First-principles data

Ga2Te2S in Cc, No. 9; r²SCAN+rVV10; EFG tensor eigenvalue Vzz for S: -14.1 ×10²¹ V/m²; (Vxx − Vyy)/Vzz at the S site: 0.59; absolute value of the nuclear quadrupole coupling constant of sulfur: 23.7 MHz; highest-frequency S NQR line: 12.5 MHz
Zr5SiSb2 in I4/mcm; r2SCAN; ε1 at 633 nm: 1.2; absorptive part ε2 of the complex permittivity for 633 nm light: 16